Calculations on GaSbSc2 [Cmcm] with r2SCAN meta-GGA yield a bulk modulus of 71 GPa.
With EAM (force field), we obtain for CuMoPt2 [I4/mmm] a bulk modulus of 204 GPa.
With DFT (PBEsol), we obtain for CaMgC2N4 [R-3m] a bulk modulus of 86 GPa.
With SevenNet-0 (machine-learned potential), we obtain for NbZn2Co [P4/mmm] a bulk modulus of 173 GPa.
With MACE-MPA-0+D3(BJ) (machine-learned potential), we obtain for CaO8P2Si [C2/c] a bulk modulus of 90 GPa.
With r2SCAN meta-GGA, we obtain for AuMgNb [P6_3/mmc] a bulk modulus of 128 GPa.
With r2SCAN meta-GGA, we obtain for WOS [P4/nmm] a bulk modulus of 66 GPa.
With r2SCAN meta-GGA, we obtain for MgSe4Y2 [I-4] a bulk modulus of 21 GPa.